Calculations on C₂₀H₁₈F₈I₂N₄O₂ (space group P1̄) with r2SCAN+rVV10 shifted to the HSE06 gap yield a refractive index at long wavelengths of 1.72, an electronic permittivity of 2.97, a refractive index at 589 nm of 1.76, a birefringence at long wavelengths of 0.342, a birefringence at 589 nm of 0.387 and a Abbe number of 27.